First-principles data

c-silicon, Sn–Zn defect pair (Sn_Si–Zn_Si), ground-state structure at each charge state q by r2SCAN meta-GGA (remark: the spin is unsure) => lowest eigenvalue of the elastic dipole tensor in charge state 0 (positive for lattice expansion) -3.5 eV, intermediate eigenvalue of the elastic dipole tensor in charge state 0 (positive for lattice expansion) 12.7 eV, maximum eigenvalue of the elastic dipole tensor Pij for q = 0 (positive = expansive) 12.7 eV
rutile GeO2 (P42/mnm), interstitial vanadium (V, which isn't a vacancy), in the lowest form on its migration path by r2SCAN meta-GGA (remark: the supercell may bias an open shell's anisotropy; not checked against measurements) => P_min (q = +2, EF at VBM), lowest principal value of the elastic dipole tensor Pij (P > 0 for expansion) 15.2 eV, elastic dipole tensor, middle principal component, q = +2, EF at VBM, positive if the defect expands the lattice 21.7 eV, maximum principal elastic dipole, charge +2, EF − E_VBM = 0 (positive for expansion) 39.8 eV
wurtzite beryllia, Ga in an interstitial position, at the lowest point of the migration energy curve by DFT (PBEsol) (remark: a rival form or path lies close; not checked against measurements) => P_min (q = +1, EF at VBM), lowest principal value of the elastic dipole tensor Pij (P > 0 for expansion) 16.9 eV, elastic dipole tensor, middle principal component, q = +1, EF at VBM, positive if the defect expands the lattice 24.3 eV, maximum principal elastic dipole, charge +1, EF − E_VBM = 0 (positive for expansion) 42.0 eV
alpha-quartz silicon dioxide (P3_221, trigonal), Mg–S defect pair (Mg_Si–S_O), ground-state structure at each charge state q by HSE06 hybrid DFT (remark: the supercell may bias an open shell's anisotropy; not checked against measurements) => P_min (q = -1, EF at VBM), lowest principal value of the elastic dipole tensor Pij (P > 0 for expansion) 1.0 eV, elastic dipole tensor, middle principal component, q = -1, EF at VBM, positive if the defect expands the lattice 2.6 eV, maximum principal elastic dipole, charge -1, EF − E_VBM = 0 (positive for expansion) 12.1 eV